{"formula": "rhombohedral YAlN2", "sg": "R-3m, no. 166", "xc": "DFT-PBE", "direction-averaged hole mass mh (harmonic mean) [m₀]": 0.444, "G_Hill [GPa]": 87.60, "Young's modulus (Voigt–Reuss–Hill average) [GPa]": 227.1, "C11 [GPa]": 328.4, "C12 [GPa]": 133.2}